DFT results

We ran HSE06 on interstitial O near the interface of amorphous HfO2 on amorphous In2O3 (0.3 Å into the amorphous HfO2 from interface 2, bonded to 1 Hf + 2 O at charge +2, bonded to 3 Hf at charge -2) (remark: one site in one model; its depth differs with its charge; this method missed its lab check) and found that its isotropic O-17 hyperfine coupling of the atom with the most spin (charge state -1) is -67.9 MHz.